Q: What does r2SCAN on HSE06 geometries give for Mg_B–Si_B in h-BN (at the measured lattice, charge +1, spin 1/2, about C1 symmetry, nucleus: B with 3 N at 1.43 to 1.44 Å, 1.43 Å from the atom with the most spin) (remark: in a test radical the isotropic part was over 25% off the all-electron value)?
A: The ¹¹B Fermi contact term A_iso is -22.6 MHz and the ¹¹B anisotropic hyperfine constant b (A∥ = a + 2b) is 4.32 MHz.